## tetragonal NpAsTe (P4/nmm, tetragonal)
PBEsol results
total magnetic moment per atom: 1.20 μB/atom